DFT results

Q: What does r2SCAN+rVV10 give for NiGa2S4 (C2/m) (-1.5% uniaxial strain along [010])?
A: The maximum zone-centre phonon frequency ω_max of the modelled cell is 456.8 cm^-1, the maximum local spin moment is 1.406 μ_B, the total energy per atom referenced to zero strain is 1.715 meV atom⁻¹ and the uniaxial stress (tension positive) is -1.907 GPa.